Within rev-vdW-DF2, the reaction Rh(C2H4)2(Cp)* → Rh(C2H4)(Cp)* + C2H4* on Rh(111) precovered with 7.6 CO per nm² (1.57 nm² cell) (remark: this method missed its lab check on clean surfaces' barriers; any barrier to entering the layer is left out) is found to have a transition-state energy relative to the gas-phase reactant of 0.10 eV.